Simulation summary

PBEsol predicts that LiLu$_2$TaO$_6$ (P2$_1$/c, No. 14) (remark: doubtful) has a m$_h$* (harmonic average over directions) of 2.762 m_0.
optPBE-vdW predicts that Na3Sr3Zn3Bi2As (Imm2) (remark: doubtful: the gap is so narrow that the bands may be inverted) has a m$_h$* (harmonic average over directions) of 0.354 m_0.
LDA gives In2TaNbO8 (P2) a m$_h$* (harmonic average over directions) of 1.909 m_0.
r²SCAN+D4 gives In$_5$Ga$_2$P$_7$ (R3m, No. 160) a m$_h$* (harmonic average over directions) of 0.213 m_0.
LDA predicts that NaLi$_2$TlI$_4$ (Cmmm, No. 65) has a m$_h$* (harmonic average over directions) of 0.906 m_0 and a frequency of the highest optical mode at Γ in the computed cell of 215.1 cm-1.
r2SCAN predicts that CaTlSbI$_4$Br$_2$ (C2, No. 5) has a m$_h$* (harmonic average over directions) of 1.605 m_0.
r2SCAN predicts that ordered LiBeP$_{0.5}$As$_{0.5}$ (P4mm, No. 99) has a m$_h$* (harmonic average over directions) of 0.332 m_0.
r2SCAN gives TlIn$_4$Cl$_2$Br$_3$ (C2/m, No. 12) (remark: doubtful) a m$_h$* (harmonic average over directions) of 0.349 m_0.
HSE06 gives ordered ZnSe$_{0.25}$Te$_{0.75}$ (Pmm2, No. 25) (remark: doubtful) a m$_h$* (harmonic average over directions) of 0.268 m_0.
PBEsol gives Sc$_5$AgS$_8$ (F$\bar{4}$3m, No. 216) a m$_h$* (harmonic average over directions) of 0.811 m_0, a G$_H$ of 20.71 GPa, a Hill-averaged Young's modulus of 57.10 GPa, an elastic stiffness c11 of 96.95 GPa and an elastic stiffness c12 of 69.18 GPa.
LDA+SOC gives Rb$_2$K$_2$BeAs$_2$ (R$\bar{3}$m, No. 166) a m$_h$* (harmonic average over directions) of 1.484 m_0 and a frequency of the highest optical mode at Γ in the computed cell of 798.6 cm-1.
PBEsol gives MgZnSe2 (Pmn21) (remark: doubtful) a m$_h$* (harmonic average over directions) of 0.393 m_0.
vdW-DF3-opt1 gives GaAl$_2$PAs$_2$ (I$\bar{4}$m2, No. 119) a m$_h$* (harmonic average over directions) of 0.235 m_0.
r2SCAN predicts that Sn$_3$Te$_2$I$_2$ (C2/m, No. 12) has a m$_h$* (harmonic average over directions) of 0.150 m_0.
LDA predicts that KRbLaSbSe$_4$ (P2/m, No. 10) has a m$_h$* (harmonic average over directions) of 0.679 m_0.
r2SCAN predicts that K$_2$OsO$_2$Br$_3$Cl (Fmm2, No. 42) (remark: doubtful) has a m$_h$* (harmonic average over directions) of 2.123 m_0.
PBEsol gives ordered Li$_{0.5}$Na$_{0.5}$AgI$_2$ (I$\bar{4}$2m, No. 121) a m$_h$* (harmonic average over directions) of 0.662 m_0, a G$_H$ of 3.62 GPa, a Hill-averaged Young's modulus of 10.24 GPa, an elastic stiffness c11 of 24.79 GPa, an elastic stiffness c12 of 20.04 GPa and an elastic stiffness c13 of 18.16 GPa.
PBEsol gives CaZrGe$_2$O$_7$ (C2, No. 5) (remark: doubtful) a m$_h$* (harmonic average over directions) of 2.123 m_0.
PBEsol gives Hf$_2$PtSSe$_5$ (P3m1, No. 156) (remark: doubtful: the gap is so narrow that the bands may be inverted) a m$_h$* (harmonic average over directions) of 0.948 m_0.
PBEsol gives SrCdOTe (P6$_3$mc, No. 186) a m$_h$* (harmonic average over directions) of 0.296 m_0, a G$_H$ of 20.79 GPa, a Hill-averaged Young's modulus of 54.41 GPa, an elastic stiffness c11 of 82.45 GPa and an elastic stiffness c12 of 40.67 GPa.
PBEsol predicts that ordered Cs$_2$NaP$_{0.5}$As$_{0.5}$ (P$\bar{6}$m2, No. 187) has a m$_h$* (harmonic average over directions) of 2.351 m_0, a G$_H$ of 6.70 GPa, a Hill-averaged Young's modulus of 16.66 GPa, an elastic stiffness c11 of 27.98 GPa and an elastic stiffness c12 of 10.88 GPa.
TASK gives Ca3Al2Se6 (R3) (remark: doubtful) a m$_h$* (harmonic average over directions) of 3.323 m_0.
PBEsol predicts that MgHgO2 (R-3m) has a m$_h$* (harmonic average over directions) of 1.302 m_0, a G$_H$ of 27.91 GPa, a Hill-averaged Young's modulus of 76.89 GPa, an elastic stiffness c11 of 145.9 GPa and an elastic stiffness c12 of 49.39 GPa.
LDA gives ordered SnS$_{1.5}$Te$_{0.25}$Se$_{0.25}$ (P3m1, No. 156) a m$_h$* (harmonic average over directions) of 0.494 m_0.
PBEsol gives InGa$_3$Al$_2$P$_6$ (Pmm2, No. 25) a m$_h$* (harmonic average over directions) of 0.376 m_0, a G$_H$ of 46.27 GPa, a Hill-averaged Young's modulus of 116.8 GPa, a Poisson's ratio (Voigt–Reuss–Hill average) of 0.262 and a H$_V$ (empirical estimate) of 6.987 GPa.
HSE06 gives SrGeN$_2$O$_8$ (C2/m, No. 12) (remark: doubtful) a m$_h$* (harmonic average over directions) of 1.544 m_0.
r2SCAN predicts that Tl2SBr5Cl (I4mm) (remark: doubtful) has a m$_h$* (harmonic average over directions) of 1.071 m_0.
LAK gives CsTlPb$_2$Cl$_6$ (R3, No. 146) a m$_h$* (harmonic average over directions) of 0.413 m_0.
PBEsol gives K$_3$RbMgAs$_2$ (R3m, No. 160) a m$_h$* (harmonic average over directions) of 1.915 m_0, a G$_H$ of 6.96 GPa, a Hill-averaged Young's modulus of 18.00 GPa, an elastic stiffness c11 of 26.10 GPa and an elastic stiffness c12 of 9.41 GPa.
PBEsol predicts that PbSbO2I (P21/m) has a m$_h$* (harmonic average over directions) of 1.141 m_0, a G$_H$ of 9.69 GPa, a Hill-averaged Young's modulus of 26.54 GPa, a Poisson's ratio (Voigt–Reuss–Hill average) of 0.369, a speed of sound (longitudinal, polycrystalline) of 2.604 km/s and a transverse sound velocity v$_t$ of the polycrystalline aggregate of 1.188 km/s.
rVV10 gives CuAuS4Cl2 (C2) a m$_h$* (harmonic average over directions) of 1.601 m_0, a frequency of the highest optical mode at Γ in the computed cell of 612.3 cm-1 and an excess enthalpy over a mechanical mixture of C2221 AuS$_2$Cl and C2221 CuS$_2$Cl of 2.705 meV per atom.
N12 gives Al$_3$As$_2$Bi (Imm2, No. 44) (remark: doubtful) a m$_h$* (harmonic average over directions) of 0.346 m_0.